formula, space group, functional, theoretical least direct gap [eV]
CrTiF5, C2/m, HSE06, 3.36